Simulation summary

Compound	Case	Functional	Remark	Result
AlMe2(OiPr) adsorbed on Si0.5Ge0.5(100), with OH on each dimer's Si and H on its Ge, on alternate sides of the row	coverage 0.82 per nm², intact	r²SCAN+rVV10	one random arrangement of the alloy; at best metastable, as a reacted form is lower in r2SCAN+rVV10	shortest bond from adsorbate Al to surface O 1.80 Å; shortest bond from adsorbate O to surface Si 1.79 Å; largest change in Al-O bond length on adsorption 0.195 Å; largest change in C-O bond length on adsorption 0.051 Å; largest change in Al-C bond length on adsorption 0.018 Å
AlMe2Cl adsorbed on hydroxylated α-Al2O3(0001), with 15.3 bridging OH per nm²	coverage 0.73 per nm², intact	r²SCAN+rVV10	-	shortest bond from adsorbate Al to surface O 1.90 Å; shortest hydrogen bond (O-H···Cl, from the surface's H to the acceptor) 2.23 Å; largest change in Al-Cl bond length on adsorption 0.119 Å; largest change in Al-C bond length on adsorption 0.040 Å
AlCl3 adsorbed on α-quartz SiO2(10-10) with 7.6 vicinal silanols per nm²	coverage 0.76 per nm², intact	r²SCAN+rVV10	-	shortest bond from adsorbate Al to surface O 1.85 Å; shortest hydrogen bond (O-H···Cl, from the surface's H to the acceptor) 2.23 Å; largest change in Al-Cl bond length on adsorption 0.064 Å
AlMe2Cl adsorbed on hydroxylated anatase TiO2(001), with 4.7 terminal OH per nm²	coverage 0.78 per nm², intact	r²SCAN+rVV10	the real surface's reconstruction is left out; at best metastable, as a reacted form is lower in r2SCAN+rVV10	shortest bond from adsorbate Al to surface O 1.88 Å; shortest hydrogen bond (O-H···Cl, from the surface's H to the acceptor) 2.16 Å; largest change in Al-Cl bond length on adsorption 0.084 Å; largest change in Al-C bond length on adsorption 0.027 Å
AlMe3 adsorbed on bare α-MoO3(010)	coverage 0.77 per nm², intact	r²SCAN+rVV10	the gap nearly closes, so it's sensitive to the cell and method; at best metastable, as a reacted form is lower in r2SCAN+rVV10	shortest bond from adsorbate Al to surface O 1.90 Å; largest change in Al-C bond length on adsorption 0.041 Å
AlMe3 adsorbed on GaN(10-10), with one OH on each top Ga and one H on each top N	coverage 1.01 per nm², intact	r²SCAN+rVV10	-	shortest bond from adsorbate Al to surface O 1.89 Å; largest change in Al-C bond length on adsorption 0.053 Å
AlEt3 adsorbed on hydroxylated wurtzite ZnO(10-10), with 3.0 terminal OH, 3.0 bridging OH and 3.0 H2O per nm²	coverage 0.75 per nm², intact	r²SCAN+rVV10	a bond of the surface opens	shortest bond from adsorbate Al to surface O 1.87 Å; largest change in Al-C bond length on adsorption 0.049 Å
AlEt3 adsorbed on Ru(0001), with a quarter layer of O in hcp hollows (2×2)	coverage 0.99 per nm², intact	vdW-DF2	-	shortest bond from adsorbate Al to surface O 1.93 Å
AlMe2Cl adsorbed on TiN(111), with a full layer of O in the places of the next N, and H on one O in three	coverage 1.08 per nm², intact	vdW-DF2	an idealized termination	shortest bond from adsorbate Al to surface O 1.94 Å
Si(100)-(2×1) with one OH and one H on each dimer (OH all on the same side of the row) and adsorbed AlCl3	coverage 0.85 per nm², intact	r²SCAN+rVV10	-	shortest bond from adsorbate Al to surface O 1.84 Å; shortest hydrogen bond (O-H···Cl, from the surface's H to the acceptor) 2.37 Å; largest change in Al-Cl bond length on adsorption 0.073 Å
AlMe2Cl adsorbed on AlN(10-10), with one OH on each top Al and one H on each top N	coverage 1.08 per nm², intact	r²SCAN+rVV10	the surface is metastable, as it has a lower form	shortest bond from adsorbate Al to surface O 1.87 Å; shortest hydrogen bond (O-H···Cl, from the surface's H to the acceptor) 2.30 Å; largest change in Al-Cl bond length on adsorption 0.107 Å; largest change in Al-C bond length on adsorption 0.023 Å